r2SCAN predicts that Ba2 O6 Ru1 Sn1 (P4/mmm) (remark: doubtful) has a largest spin moment on one atom of 1.545 μB.